First-principles data

1. Al substituting for Hf at the (101) twin boundary in monoclinic HfO2, charge -1, one solute atom per 0.82 nm²: DFT-PBEsol (remark: not checked against measurements; no finite-size charge correction) energy of the solute at its most stable segregation site minus that on a substitutional site in bulk HfO<sub>2</sub> -0.55 eV